Task: estimate the anisotropic Eliashberg theory in r²SCAN result for LaCuCd (space group No. 189).
Answer: anisotropic Migdal–Eliashberg critical temperature Tc calculated with r²SCAN 2.8 K

Q: What does anisotropic Eliashberg theory in r²SCAN give for Y5GaAl2Si7 (space group No. 187)?
A: The anisotropic Migdal–Eliashberg critical temperature Tc calculated with r²SCAN is 5.4 K.

Q: What does anisotropic Eliashberg theory in r²SCAN give for SrSn3As4 (space group No. 166)?
A: The anisotropic Migdal–Eliashberg critical temperature Tc calculated with r²SCAN is 0.1 K.

Task: estimate the anisotropic Eliashberg theory in r²SCAN result for LiAg2Al (space group Fm-3m).
Answer: anisotropic Migdal–Eliashberg critical temperature Tc calculated with r²SCAN 0.0 K

Experimentally, LaPt3Si (P4mm) has a superconducting temperature of 0.6 K.
Q: What does anisotropic Eliashberg theory in r²SCAN give for LaPt3Si (space group No. 99)?
A: The anisotropic Migdal–Eliashberg critical temperature Tc calculated with r²SCAN is 1.7 K.

Q: What does anisotropic Eliashberg theory in r²SCAN give for SrAu2Si2 (space group No. 139)?
A: The anisotropic Migdal–Eliashberg critical temperature Tc calculated with r²SCAN is 0.8 K.

Task: estimate the anisotropic Eliashberg theory in r²SCAN result for LiN2 (space group P63/mmc).
Answer: anisotropic Migdal–Eliashberg critical temperature Tc calculated with r²SCAN 0.3 K

Task: estimate the anisotropic Eliashberg theory in r²SCAN result for Zr2CN (space group No. 166).
Answer: anisotropic Migdal–Eliashberg critical temperature Tc calculated with r²SCAN 2.7 K

Task: estimate the anisotropic Eliashberg theory in r²SCAN result for Li2PdH3 (space group No. 71).
Answer: anisotropic Migdal–Eliashberg critical temperature Tc calculated with r²SCAN 20.0 K

Q: What does anisotropic Eliashberg theory in r²SCAN give for Sr2NiCu (space group No. 194)?
A: The anisotropic Migdal–Eliashberg critical temperature Tc calculated with r²SCAN is 0.0 K.

Task: estimate the anisotropic Eliashberg theory in r²SCAN result for Li2CdB2 (space group P-6m2).
Answer: anisotropic Migdal–Eliashberg critical temperature Tc calculated with r²SCAN 34.4 K

Task: estimate the anisotropic Eliashberg theory in r²SCAN result for HfAs (space group P63/mmc).
Answer: anisotropic Migdal–Eliashberg critical temperature Tc calculated with r²SCAN 0.3 K

Experimentally, RhBe2 (phase not stated) has a superconducting temperature of 1.37 K.
Q: What does anisotropic Eliashberg theory in r²SCAN give for RhBe2 (space group No. 227)?
A: The anisotropic Migdal–Eliashberg critical temperature Tc calculated with r²SCAN is 0.4 K.

Q: What does anisotropic Eliashberg theory in r²SCAN give for Nb2CuZn3 (space group R-3m)?
A: The anisotropic Migdal–Eliashberg critical temperature Tc calculated with r²SCAN is 0.2 K.

Q: What does anisotropic Eliashberg theory in r²SCAN give for Zr6RuBiSe (space group No. 174)?
A: The anisotropic Migdal–Eliashberg critical temperature Tc calculated with r²SCAN is 2.5 K.

When LaIrSi2 (Cmcm) is measured, the superconducting temperature is 2.03 K (oC16 (CeNiSi2 type)).
Q: What does anisotropic Eliashberg theory in r²SCAN give for LaIrSi2 (space group No. 63)?
A: The anisotropic Migdal–Eliashberg critical temperature Tc calculated with r²SCAN is 3.3 K.